Task: estimate the transition-state theory with Eckart tunneling on ωB97M-V//ωB97X-D3(BJ) result for the gas-phase proton-transfer reaction AlH(CH₃)₂ + CH₃OH → Al(CH₃O)(CH₃)₂ + H₂ (remark: this method missed its lab check on rates; overstated, as the saddle lies below the reactants).
Answer: log10 of the bimolecular rate constant in cm³/(molecule·s) at 100 °C (high-pressure limit) -10.2, log10 of the bimolecular rate constant in cm³/(molecule·s) at 200 °C (high-pressure limit) -10.9, log10 of the bimolecular rate constant in cm³/(molecule·s) at 300 °C (high-pressure limit) -11.4 and log10 of the bimolecular rate constant in cm³/(molecule·s) at 400 °C (high-pressure limit) -11.8

Task: estimate the r2SCAN+rVV10//rev-vdW-DF2 result for the MoO₂Cl₂* + Zn* → MoO₂Cl* + ZnCl* step on the (110) surface of Mo (remark: the same calculation in rev-vdW-DF2 missed its lab check; only an estimate, as no saddle converged).
Answer: barrier height from the separately adsorbed reactants 0.89 eV

Q: What does LAK on r2SCAN geometries give for an H atom (neighbours Ga at 1.62 Å (which has 3 O), In at 2.02 Å (5 O); nearest O at 2.56 and 2.67 Å) at an O vacancy holding one H (charge +1; as H on metal; the missing O was bonded to 1 In and 2 Ga; nearest metals Ga at 1.8 Å, In at 2.0 Å, Ga at 2.7 Å, Zn at 3.2 Å and In at 3.3 Å) in amorphous oxide with a metal composition of In:Ga:Zn = 2:1:1 (remark: such values missed their lab check, which had only other elements; a learned potential made the glass)?
A: The electric quadrupole coupling constant C_Q of the ²H nucleus is 0.073 MHz and the EFG asymmetry parameter η is 0.25.

Q: What does ωB97X-D3(BJ) give for the transition state for the gas-phase protolysis reaction BCl₃ + CH₃OH → BCl₂OCH₃ + HCl (on the singlet surface)?
A: The length of the breaking B–Cl bond is 2.31 Å, the Mayer bond index of the breaking B···Cl bond is 0.56, the length of the breaking H–O bond is 1.21 Å, the Mayer bond index of the breaking H···O bond is 0.41, the B-O distance (forming bond) is 1.47 Å and the Mayer bond order of the developing boron–oxygen bond is 0.95.

Q: What does RPBE//rev-vdW-DF2 give for the surface reaction SiCl(CH₃)₃_ads → Si(CH₃)₃_ads + Cl_ads on single-crystal Ir(111) (remark: the reactant is unbound in this method, so this means little)?
A: The forward barrier Ea,fwd, referenced to the adsorbed reactant is 1.08 eV.

Q: What does HSE06 on r2SCAN geometries give for an In atom inserted into amorphous SiOCN containing 11% H (q = +2, midgap Fermi level, mean over the most stable site in each supercell) (remark: not checked against measurements; the glass is a bond-switching model; charge or spin leaves the guest in some cells)?
A: The solution energy relative to an isolated In atom is 1.25 eV.

Task: estimate the transition-state theory on rev-vdW-DF2//r2SCAN+rVV10 result for the reaction O-H* + SiMe2(nBu)(NMe2) → O-SiMe2(nBu)* + HNMe2 (SiMe2(nBu)(NMe2) = butyl(dimethylamino)dimethylsilane) on a-HfO₂ with an OH site density of 6.7 sites/nm² (1.19 nm² supercell, gas pressure 10 Pa) (remark: this method missed its lab check on sticking probabilities; crowded by its periodic images; one patch of a glass that a learned potential made).
Answer: Arrhenius activation energy of the reaction from the adsorbed state at 250 °C 0.95 eV and log10 of the rate constant from the adsorbed state in s⁻¹ at 250 °C 2.8

Task: estimate the r2SCAN meta-GGA result for a Zn atom (bonded to 4 O; 3.14 Å from the defect) at interstitial H (charge +1; as a hydroxyl; nearest metals In at 2.6 Å, In at 2.8 Å, In at 2.9 Å, In at 3.0 Å and Ga at 3.1 Å) in amorphous oxide with a metal composition of In:Ga:Zn = 2:2:1 (remark: not checked against measurements; a learned potential made the glass; without the cell's charged background, about 0.2 eV higher per unit of positive charge; with the core hole its sign may differ).
Answer: initial-state ΔBE(Zn 1s) vs. the Zn mean in the defect-free film 0.47 eV and initial-state Zn 1s core-level shift (CLS) from the same atom's binding energy in the pristine structure 0.11 eV

Q: What does r2SCAN meta-GGA give for an N atom (bonded to 6 Ti at 2.08 to 2.17 Å; 3.0 Å from the defect's centre; 2.1 Å into the electrode from the electrode's outer plane) at an N vacancy (4.2 Å into the electrode from the electrode's outer plane) in a stack of stack of HfO₂ (monoclinic, (010) orientation) between TiN(001) electrodes with its oxygen content raised by 3.7 atoms/nm² (remark: one small model of the interface)?
A: The Bader partial charge q of nitrogen (ground state) is -1.85 e.

Task: estimate the HSE06 on r2SCAN geometries result for an O atom (bonded to 1 In, 1 Ga and 2 Zn; 2.94 Å from the defect) at an O vacancy (charge 0; the missing O was bonded to 2 Ga and 1 Zn; nearest metals Zn at 1.4 Å, Ga at 1.6 Å, Ga at 2.6 Å, Ga at 3.2 Å and Zn at 3.5 Å) in amorphous InGaZnO₄ quenched at 3 K/ps (remark: such values missed their lab check; a learned potential made the glass).
Answer: oxygen-17 quadrupolar coupling C_Q -2.53 MHz

Task: estimate the RPBE//rev-vdW-DF2 result for N atom adsorbed on the Si-terminated CoSi₂(111) surface (remark: the same calculation in rev-vdW-DF2 missed its lab check; the surface itself rearranges).
Answer: formation energy with NH₃(g) and H₂(g) as reference states 1.77 eV

Task: estimate the r2SCAN+rVV10 result for Ti-doped antipolar orthorhombic Pbca Hf₀.₅Zr₀.₅O₂ with 12.5% of the cation sites occupied by Ti (stress-free, Hf₁₄Zr₁₄Ti₄O₆₄ SQS supercell, one configuration).
Answer: effective coordination number of titanium 6.5, average bond length of Ti 2.042 Å, effective coordination number of hafnium 6.9, average bond length of Hf 2.130 Å, effective coordination number of zirconium 6.8 and average bond length of Zr 2.143 Å